Calculated properties

## first transition state in the aqueous cleavage of the Si-N bond of Si(OH)3-NHSiH3 (a cluster model of silicon nitride) by H2O2 (keeping its O-O bond), 3 further explicit waters, etchant at 1 mol/L, associative path; at this point: Si-O forms and H transfer
ωB97M-V/SMD//B3LYP-D4 results
Si-N Wiberg bond order (bond to the leaving group): 0.70
IAO-derived charge of the silicon center: 1.83 e
charge of the departing N atom in the intrinsic atomic orbital basis: -1.18 e
Wiberg bond index (WBI) for the incipient Si–O bond: 0.34